First-principles data

We ran r2SCAN on LaF3 (P-3c1) and found that its Pugh's ratio B/G is 2.55, its P-wave velocity VP is 5.38 km/s, its shear sound velocity is 2.73 km/s, its vm is 3.06 km/s, its Debye temperature θD is 381 K and its κL,min is 1.1 W/(m K). Experimentally, it has a Debye temperature of 392 K (hexagonal). We ran r2SCAN+rVV10 on orthorhombic La4P3F (Cmmm, no. 65) and found that its unscreened Drude plasma frequency ħω_p is 3.34 eV, its lowest bare plasma energy over all polarisations is 3.19 eV, its position of the lowest plasmon resonance is 1.45 eV, its energy width of the transparent range above the plasmon is 0.00 eV, its total solar absorptance of an opaque surface is 62 % and its daylight transmission at 10 nm thickness is 59 %. We ran r2SCAN+rVV10 on monoclinic Y6Bi2TeSe3 (C2/m, no. 12) and found that its mean interband ε″ (800–2500 nm) is 16. We ran r2SCAN on hexagonal LaPtSi (P-6m2, no. 187) and found that its La-site Vzz is -11.8 ×10²¹ V/m², its asymmetry parameter of the electric field gradient at La is 0.00, its La quadrupolar coupling constant CQ (absolute value) is 59.0 MHz, its highest nuclear quadrupole resonance frequency of lanthanum is 12.6 MHz, its Si-site Vzz is 0.50 ×10²¹ V/m² and its asymmetry parameter of the electric field gradient at Si is 0.00. When MgAg2Al (P4/mmm) is calculated with r2SCAN, the reflectance (λ = 450 nm) is 71 %, the reflectance (λ = 550 nm) is 69 %, the reflectance (λ = 633 nm) is 69 % and the reflectance (λ = 650 nm) is 68 %. When trigonal NaTl3Zn2F8 (P-3m1, no. 164) is calculated with r2SCAN shifted to the HSE06 gap, the zero-frequency electronic refractive index is 1.71, the optical dielectric constant is 2.93, the refractive index n (λ = 589 nm) is 1.74, the Δn(λ → ∞) is 0.030, the Δn at 589 nm is 0.033 and the Abbe number is 31. We ran r2SCAN on WPd4Pt4 (I4/mmm) and found that its elastic modulus c11 is 351 GPa, its elastic modulus c12 is 148 GPa, its elastic modulus c13 is 205 GPa, its elastic modulus c33 is 319 GPa, its elastic modulus c44 is 108 GPa and its elastic modulus c66 is 50.0 GPa. When trigonal KNaWF6 (P-31c, no. 163) is calculated with r2SCAN+U, the W atomic magnetic moment μ(W) is 0.96 μ_B and the F atomic magnetic moment μ(F) is 0.03 μ_B. When monoclinic Y(OH)Se (P21/m, no. 11) is calculated with r2SCAN shifted to the HSE06 gap, the zero-frequency electronic refractive index is 2.22, the optical dielectric constant is 4.92, the refractive index n (λ = 589 nm) is 2.32, the Δn(λ → ∞) is 0.240, the Δn at 589 nm is 0.296 and the Abbe number is 17. We ran r2SCAN on Cu2CdO4 (I41/amd) and found that its average Bader charge of Cu is 1.32 e, its average Bader charge of Cd is 1.33 e and its average Bader charge of O is -0.99 e. When hexagonal LaTeF (P63/mmc, no. 194) is calculated with r2SCAN, the 5p orbital population per Te atom (occupied states) is 4.6, the Te 5p-band center vs. VBM (occupied states) is -1.60 eV, the 2p orbital population per F atom (occupied states) is 5.5 and the F 2p-band center vs. VBM (occupied states) is -5.76 eV. When monoclinic CsAlH5As3O12 (Cc, no. 9) is calculated with r2SCAN, the elastic modulus c46 is -3.4 GPa. When hexagonal SrRh6SbAs3 (P-6m2, no. 187) is calculated with r2SCAN, the electronic density of states N(EF) with SO coupling is 0.53 per eV per atom. We ran r2SCAN+rVV10 on C5H7N3OS2 (P-1) and found that its elastic modulus c24 is 2.8 GPa, its elastic modulus c25 is 3.7 GPa, its elastic modulus c26 is 2.2 GPa, its elastic modulus c34 is 11.0 GPa, its elastic modulus c35 is -4.6 GPa and its elastic modulus c36 is 4.5 GPa. We ran r2SCAN on tetragonal HfTiMoRh (P4mm, no. 99) and found that its Bader volume averaged over Hf sites is 13.7 Å3, its Bader volume averaged over Ti sites is 10.3 Å3, its Bader volume averaged over Mo sites is 20.5 Å3 and its Bader volume averaged over Rh sites is 21.1 Å3. When Ti2SnTaO8 (Cmmm) is calculated with r2SCAN+U shifted to the HSE06 gap, the computed absorption onset relative to the band gap is 0.00 eV, the threshold energy for direct absorption of 10 per micrometer is 1.20 eV and the limiting efficiency of a 0.5-micrometre-thick solar cell based on the direct absorption spectrum is 31.6 %. When monoclinic La2Ru2GaSn (Cm, no. 8) is calculated with r2SCAN, the electronic density of states N(EF) with SO coupling is 0.69 per eV per atom. When tetragonal Sr5Bi3H (I4/mcm, no. 140) is calculated with r2SCAN+rVV10, the formation enthalpy is -1.08 eV per atom. We ran r2SCAN+rVV10 on rhombohedral Tl3U3VSe8 (R-3m, no. 166) and found that its electronic density of states N(EF) with SO coupling is 0.27 per eV per atom. When hexagonal Y3AgAl3Si2 (P-62m, no. 189) is calculated with r2SCAN, the Bader volume averaged over Y sites is 15.9 Å3, the Bader volume averaged over Ag sites is 27.1 Å3, the Bader volume averaged over Al sites is 14.8 Å3 and the Bader volume averaged over Si sites is 29.9 Å3. When monoclinic Sr2CeCrO6 (P21/c, no. 14) is calculated with r2SCAN+U, the effective electron mass along c* is 6.6 m0 and the electron m* (∥ b) is 18 m0. When hexagonal V4ZnAlN2 (P-6m2, no. 187) is calculated with r2SCAN, the Al quadrupolar coupling constant CQ (absolute value) is 13.0 MHz, the highest nuclear quadrupole resonance frequency of aluminum is 3.89 MHz, the N-site Vzz is 0.31 ×10²¹ V/m², the asymmetry parameter of the electric field gradient at N is 0.49, the N quadrupolar coupling constant CQ (absolute value) is 0.155 MHz and the highest nuclear quadrupole resonance frequency of nitrogen is 0.135 MHz. When Cs2PdCl6 (Fm-3m) is calculated with r2SCAN+rVV10, the energy offset between the first and second valence bands is 0.00 eV. When tetragonal Ba2SnVO6 (I4/mmm, no. 139) is calculated with r2SCAN+U shifted to the HSE06 gap, the threshold energy for direct absorption of 1 per micrometer is 4.08 eV, the computed absorption onset relative to the band gap is 1.28 eV, the threshold energy for direct absorption of 10 per micrometer is 4.35 eV, the absorption coefficient at 589 nm from direct transitions is 0.00 per μm and the limiting efficiency of a 0.5-micrometre-thick solar cell based on the direct absorption spectrum is 0.7 %.